DFT results

ωB97M-V/SMD//B3LYP-D4 run on first intermediate in the aqueous cleavage of the Si-Si bond of SiF3-Si(SiH3)2GeH3 (a cluster model of SiGe) by HF, 3 further explicit waters, etchant at 1 mol/L, associative path; at this point: adduct finished: Si-Si Wiberg bond order (bond to the leaving group) = 0.87, intrinsic atomic orbital charge on the central Si = 1.72 e, intrinsic atomic orbital charge on the leaving Si = -0.24 e
ωB97M-V/SMD//B3LYP-D4 run on second transition state in the aqueous cleavage of the Si-Si bond of Si(OH)3-SiH2CH3 (a cluster model of carbon-doped silicon) by water, 3 further explicit waters, in pure water, associative path; at this point: Si-Si breaks and 4 H transfers finished: Si-Si Wiberg bond order (bond to the leaving group) = 0.22, intrinsic atomic orbital charge on the central Si = 1.86 e, intrinsic atomic orbital charge on the leaving Si = 0.00 e
ωB97M-V/SMD//B3LYP-D4 run on third transition state in the aqueous cleavage of the Si-Si bond of SiH2(NH2)-SiH3 (a cluster model of silicon-rich nitride) by HF2⁻, 3 further explicit waters, etchant at 1 mol/L, associative path; at this point: Si-Si breaks finished: Si-Si Wiberg bond order (bond to the leaving group) = 0.31, intrinsic atomic orbital charge on the central Si = 1.32 e, intrinsic atomic orbital charge on the leaving Si = -0.20 e
ωB97M-V/SMD//B3LYP-D4 run on first intermediate (INT1) of the OH⁻-induced Si-Si bond cleavage in SiH(SiH3)2-SiH3 (silicon cluster model) in water, 1 further explicit water, etchant at 1 mol/L, associative path; at this point: adduct finished: Si-Si Wiberg bond order (bond to the leaving group) = 0.97, intrinsic atomic orbital charge on the central Si = 0.50 e, intrinsic atomic orbital charge on the leaving Si = 0.32 e, Si-O Wiberg bond order (new bond) = 0.49
ωB97M-V/SMD//B3LYP-D4 run on the first transition state in the aqueous cleavage of the Si-Si bond of Si(OH)3-SiH(SiH3)2 (a cluster model of silicon) by HF2⁻, 3 further explicit waters, etchant at 1 mol/L, associative path; at this point: Si-F forms finished: Si-Si Wiberg bond order (bond to the leaving group) = 0.88, intrinsic atomic orbital charge on the central Si = 1.56 e, intrinsic atomic orbital charge on the leaving Si = -0.06 e, Si-F Wiberg bond order (forming bond) = 0.16
ωB97M-V/SMD//B3LYP-D4 run on first transition state in the aqueous cleavage of the Si-Si bond of SiH(SiH3)2-SiH3 (a cluster model of silicon) by HF2⁻, 2 further explicit waters, etchant at 1 mol/L, associative path; at this point: Si-F forms finished: Si-Si Wiberg bond order (bond to the leaving group) = 0.90, intrinsic atomic orbital charge on the central Si = 0.20 e, intrinsic atomic orbital charge on the leaving Si = 0.26 e, Si-F Wiberg bond order (forming bond) = 0.13
ωB97M-V/SMD//B3LYP-D4 run on second intermediate in the aqueous oxidation of the Si-Si bond of SiF3-SiH2SiH3 (a cluster model of silicon) by H2O2, 3 further explicit waters, etchant at 1 mol/L, multistep oxidation; at this point: adduct finished: Si-Si Wiberg bond order (bond to the leaving group) = 0.86, intrinsic atomic orbital charge on the central Si = 1.66 e, intrinsic atomic orbital charge on the leaving Si = 0.10 e, Si-O Wiberg bond order (new bond) = 0.51
ωB97M-V/SMD//B3LYP-D4 run on second transition state in the aqueous cleavage of the Si-Si bond of Si(OH)3-SiH2PH2 (a cluster model of phosphorus-doped silicon) by HF, 3 further explicit waters, etchant at 1 mol/L, associative path; at this point: Si-Si breaks finished: Si-Si Wiberg bond order (bond to the leaving group) = 0.29, intrinsic atomic orbital charge on the central Si = 1.89 e, intrinsic atomic orbital charge on the leaving Si = -0.15 e